Ni6GeSi in P4/mmm, tetragonal, neutral Ni vacancy (V_Ni) (next to 8 Ni and 4 Si), 32 atoms per supercell, pure elements as reference / PBEsol / ΔE_f: 1.66 eV
SnSi2Ge3 in Imm2, orthorhombic, neutral Si antisite on the Sn site (Si_Sn), 30 atoms per supercell, pure elements as reference / r2SCAN (remark: doubtful: it includes the strain energy of another functional's geometry) / ΔE_f: -0.07 eV
NbS2Cl2 in C2/m, neutral Cl vacancy, 30-atom cell, from the pure elements / vdW-DF-cx (remark: doubtful: it includes the strain energy of another functional's geometry) / ΔE_f: 3.68 eV
GaAlNAs in P3m1, trigonal, neutral Ga vacancy (V_Ga), 36 atoms per supercell, pure elements as reference / LDA (remark: doubtful: it includes the strain energy of another functional's geometry) / ΔE_f: 1.20 eV
MoSeTe in P-6m2, hexagonal, neutral Te vacancy (V_Te), 24 atoms per supercell, pure elements as reference / LDA (remark: doubtful: it includes the strain energy of another functional's geometry) / ΔE_f: 2.71 eV
L11 PtCu, neutral Cu vacancy (V_Cu), 32-atom simulation cell, Cu-rich chemical potentials / PBEsol / ΔE_f: 1.32 eV
Mg2SnSiAs4 in C2, monoclinic, neutral Si antisite on the Sn site (Si_Sn), (110) biaxial strain ε = -3%, 32-atom cell, relative to the pure elements / PBEsol / ΔE_f: -0.14 eV
GaAl3O6 in R3, neutral O vacancy (site 2 of 2), 40-atom cell, from the pure elements / PBEsol / ΔE_f: 6.68 eV
rutile tin(IV) oxide, neutral F interstitial defect (F_i), 24-atom simulation cell, O-rich chemical potentials / SevenNet-0 (machine-learned potential) / ΔE_f: 0.80 eV
germanium in P-3m1, trigonal, neutral H interstitial defect (H_i), 36 atoms per supercell, pure elements as reference / LDA (remark: doubtful: it includes the strain energy of another functional's geometry) / ΔE_f: 0.85 eV
Al4As3P in P-43m, neutral Al-on-P antisite, 64-atom cell, from the pure elements / PBEsol / ΔE_f: 4.10 eV
BiSb3Se2Te4 in P1, triclinic, neutral Se vacancy (V_Se) (next to 1 Bi and 5 Sb), 30 atoms per supercell, pure elements as reference / PBE+D3(BJ) / ΔE_f: 2.00 eV
2H-moly disulfide in P63/mmc, hexagonal, neutral native S interstitial (S_i), 24-atom simulation cell, S-rich chemical potentials / PET-OMat-S+D3(BJ) (machine-learned potential) / ΔE_f: 2.43 eV
Ti2Ag in I4/mmm, tetragonal, neutral Ag vacancy (V_Ag), 27-atom simulation cell, Ag-rich chemical potentials / PET-OMAD-S (machine-learned potential) / ΔE_f: 1.45 eV
Ba2CaMoO6 in I4/m, tetragonal, neutral Ba vacancy (V_Ba), 40 atoms per supercell, pure elements as reference / PBE / ΔE_f: 8.04 eV
fluorite-type cobalt disilicide in Fm-3m, cubic, neutral Co vacancy (V_Co), 24-atom simulation cell, Si-rich chemical potentials / PET-OMat-S (machine-learned potential) / ΔE_f: 1.03 eV
AlB2P3 in P3m1, trigonal, neutral B antisite on the P site (B_P) (next to 4 B), 24 atoms per supercell, pure elements as reference / PBEsol / ΔE_f: 2.69 eV
W4S5Se3 in P1, triclinic, neutral Se antisite on the S site (Se_S) (site 5 of 5), 24 atoms per supercell, pure elements as reference / PBE+D3(BJ) / ΔE_f: 0.65 eV
KNi2Se2 in I4/mmm, tetragonal, neutral Ni antisite on the Se site (Ni_Se), 25 atoms per supercell, pure elements as reference / PBEsol / ΔE_f: 3.39 eV
Zr3SiO8 in P-43m, cubic, neutral O vacancy (V_O) (4-fold site), 48 atoms per supercell, pure elements as reference / PBEsol / ΔE_f: 6.00 eV
MgZn3O4 in I-42m, neutral Zn vacancy (site 2 of 2), 32-atom cell, from the pure elements / PBEsol / ΔE_f: 5.68 eV
InGa2AlSb4 in P1, triclinic, neutral Al antisite on the Ga site (Al_Ga) (site 1 of 2), 32 atoms per supercell, pure elements as reference / LDA (remark: doubtful: it includes the strain energy of another functional's geometry) / ΔE_f: -0.10 eV
Ti3CN2 in P-3m1, trigonal, neutral N vacancy (V_N), 24 atoms per supercell, pure elements as reference / r2SCAN / ΔE_f: 3.05 eV
CdHgTe2 in Cm, neutral Hg vacancy (site 2 of 3), 36-atom cell, from the pure elements / PBEsol (remark: doubtful) / ΔE_f: 1.61 eV
ScPb2TaO6 in Amm2, orthorhombic, neutral Pb vacancy (V_Pb), 30 atoms per supercell, pure elements as reference / MACE-MPA-0 (machine-learned potential) / ΔE_f: 2.84 eV
BaRu2P2 in I4/mmm, neutral P vacancy, 25-atom cell, from the pure elements / PBEsol / ΔE_f: 4.98 eV
TiMo3CN3 in P3m1, trigonal, neutral Mo vacancy (V_Mo) (site 2 of 3), 32 atoms per supercell, pure elements as reference / r2SCAN / ΔE_f: 4.24 eV
HfZrSi2O8 in I-4m2, tetragonal, neutral Zr antisite on the Si site (Zr_Si) (site 1 of 2), 36 atoms per supercell, pure elements as reference / revPBE (remark: doubtful: it includes the strain energy of another functional's geometry) / ΔE_f: 1.00 eV
GeSi5C6 in P3m1, neutral C-on-Ge antisite, 48-atom cell, from the pure elements / PBE+D3 (remark: doubtful: it includes the strain energy of another functional's geometry) / ΔE_f: 1.96 eV
In4Te5S in Cm, monoclinic, neutral Te vacancy (V_Te) (site 3 of 3), 30 atoms per supercell, pure elements as reference / PBEsol / ΔE_f: 0.76 eV
WNbSe2Te2 in P3m1, trigonal, neutral W antisite on the Nb site (W_Nb), 24 atoms per supercell, pure elements as reference / r²SCAN+rVV10 (remark: doubtful: it includes the strain energy of another functional's geometry) / ΔE_f: 1.02 eV
AgCu5Sn2 in Pmm2, orthorhombic, neutral Sn vacancy (V_Sn) (site 1 of 2), 32 atoms per supercell, pure elements as reference / PET-OMat-S (machine-learned potential) / ΔE_f: 1.44 eV